First-principles data

crystal; system; functional; remark; result
amorphous Ga-Zn mixed oxide with a molar Ga-to-Zn ratio of 5:1; "O atom (neighbours Ga at 1.80 Å (which has 4 O), Ga at 1.82 Å (5 O), Zn at 2.09 Å (5 O); 3.04 Å from the defect) at an O vacancy (charge +2; the missing O was bonded to 3 Ga; nearest metals Ga at 2.6 Å, Ga at 2.7 Å, Ga at 2.8 Å, Ga at 3.0 Å and Ga at 3.4 Å)"; r2SCAN meta-GGA; "such values missed their lab check; a learned potential made the glass"; "¹⁷O quadrupole coupling constant (C_Q) 4.93 MHz; electric-field-gradient (EFG) asymmetry η 0.86"
amorphous In-Ga-Zn oxide (In:Ga:Zn = 2:1:2); "O atom (bonded to 1 In, 1 Ga and 2 Zn; 2.95 Å from the defect) at an O vacancy holding one H (charge +1; as H on metal; the missing O was bonded to 2 Ga and 1 Zn; nearest metals Ga at 1.7 Å, Zn at 2.1 Å, Ga at 2.8 Å, Zn at 2.9 Å and In at 3.4 Å)"; LAK on r2SCAN geometries; "such values missed their lab check; a learned potential made the glass; includes a lasting rearrangement of the glass; the sign means little, as η is near 1"; ¹⁷O quadrupole coupling constant (C_Q) 2.21 MHz
amorphous In-Ga-Zn oxide (In:Ga:Zn = 1:4:1); "O atom (bonded to 1 In and 2 Ga; 2.61 Å from the defect) at an O vacancy with one H 2.6 Å away (charge -1; as H on metal; the missing O was bonded to 1 In and 2 Ga; the metals nearest to the vacant site are Ga at 1.4 Å, In at 1.9 Å, Ga at 2.1 Å, Zn at 3.1 Å and Ga at 3.4 Å)"; LAK on r2SCAN geometries; "such values missed their lab check; a learned potential made the glass; metals trap two of the electrons, and in HSE06 such forms are almost never as stable as charge +1"; ¹⁷O quadrupole coupling constant (C_Q) 5.81 MHz
amorphous In-Zn mixed oxide with a molar In-to-Zn ratio of 5:1; "O atom (bonded to 3 In and 1 Zn; 3.70 Å from the defect) at interstitial H (charge +1; as a hydroxyl; nearest metals In at 2.6 Å, In at 2.6 Å, In at 2.6 Å, In at 2.8 Å and In at 3.4 Å)"; HSE06 on r2SCAN geometries; "such values missed their lab check; a learned potential made the glass"; ¹⁷O quadrupole coupling constant (C_Q) 2.29 MHz
amorphous In-Ga oxide (In:Ga = 1:5); O atom (bonded to 3 Ga at 1.85 to 2.03 Å), defect-free, quenched sample 3; r2SCAN with semicore states; "such values missed their lab check; a learned potential made the glass"; ¹⁷O quadrupole coupling constant (C_Q) 5.10 MHz
amorphous In-Zn mixed oxide with a molar In-to-Zn ratio of 1:1; O atom (bonded to 1 In and 3 Zn at 1.95 to 2.13 Å), sample 7, generated by quenching, no defect introduced; r2SCAN with semicore states; "such values missed their lab check; a learned potential made the glass"; ¹⁷O quadrupole coupling constant (C_Q) 2.18 MHz
In-Ga-Zn oxide (amorphous, 1:3:6 metal atomic ratio); "O atom (bonded to 1 In and 3 Zn; 3.39 Å from the defect) at an O vacancy holding one H (charge +1; as H on metal; the missing O was bonded to 1 Ga and 3 Zn; nearest metals Ga at 1.7 Å, Zn at 2.0 Å, Zn at 2.1 Å, Zn at 2.6 Å and Zn at 3.4 Å)"; r2SCAN meta-GGA; "such values missed their lab check; a learned potential made the glass"; "¹⁷O quadrupole coupling constant (C_Q) 0.92 MHz; electric-field-gradient (EFG) asymmetry η 0.85"
amorphous Ga-Zn oxide (Ga:Zn = 1:1); O atom (bonded to 1 Ga and 2 Zn at 1.81 to 2.02 Å), defect-free, quenched sample 3; r2SCAN with semicore states; "such values missed their lab check; a learned potential made the glass"; ¹⁷O quadrupole coupling constant (C_Q) 3.36 MHz
non-crystalline InGaZnO4 formed by cooling at 270 kelvin per picosecond; "O atom (bonded to 2 In and 1 Zn; 2.28 Å from the defect) at an O vacancy with one H 4.6 Å away (charge +1; as H on metal; the missing O was bonded to 1 In and 3 Zn; the metals nearest to the vacant site are Zn at 1.9 Å, Zn at 2.3 Å, In at 2.6 Å, Zn at 2.9 Å and Ga at 3.2 Å)"; r2SCAN meta-GGA; "such values missed their lab check; a learned potential made the glass; includes a lasting rearrangement of the glass"; "¹⁷O quadrupole coupling constant (C_Q) 5.75 MHz; electric-field-gradient (EFG) asymmetry η 0.37"
amorphous Ga-Zn oxide (Ga:Zn = 1:5); "O atom (bonded to 4 Zn; 3.70 Å from the defect) at an O vacancy holding two H (charge +2; as one H on metal and a hydroxyl; the missing O was bonded to 1 Ga and 3 Zn; nearest metals Ga at 1.7 Å, Zn at 2.1 Å, Zn at 2.1 Å, Zn at 2.3 Å and Zn at 3.4 Å)"; r2SCAN meta-GGA; "such values missed their lab check; a learned potential made the glass; the sign means little, as η is near 1"; "¹⁷O quadrupole coupling constant (C_Q) -1.31 MHz; electric-field-gradient (EFG) asymmetry η 0.98"
amorphous In-Ga-Zn oxide (In:Ga:Zn = 3:2:1); "O atom (bonded to 2 In and 2 Ga; 2.62 Å from the defect) at an O vacancy holding one H (charge -1; as H on metal; the missing O was bonded to 2 In, 1 Ga and 1 Zn; nearest metals Ga at 1.9 Å, Zn at 2.1 Å, In at 2.2 Å, In at 2.4 Å and In at 3.6 Å)"; HSE06 on r2SCAN geometries; "such values missed their lab check; a learned potential made the glass; it may ionize in a larger cell; metals trap two of the electrons, and in HSE06 such forms are almost never as stable as charge +1"; ¹⁷O quadrupole coupling constant (C_Q) -2.07 MHz
amorphous In-Ga mixed oxide with a molar In-to-Ga ratio of 1:1; "O atom (neighbours In at 2.05 Å (which has 4 O), In at 2.28 Å (6 O), In at 2.29 Å (6 O), In at 2.56 Å (7 O); 3.61 Å from the defect) at an O vacancy holding two H (charge 0; as two H on metals; the missing O was bonded to 3 In and 1 Ga; nearest metals In at 1.9 Å, In at 2.1 Å, Ga at 2.4 Å, In at 2.5 Å and In at 3.9 Å)"; r2SCAN meta-GGA; "such values missed their lab check; a learned potential made the glass"; "¹⁷O quadrupole coupling constant (C_Q) -3.67 MHz; electric-field-gradient (EFG) asymmetry η 0.72"